formula; space group; theory; remark; wavenumber of the most imaginary phonon mode [cm⁻¹]
Ag₂F₃O₂; P1̄; r²SCAN; has imaginary modes; -103
In2GeTe4; I-42m; r²SCAN+rVV10; has imaginary modes; -24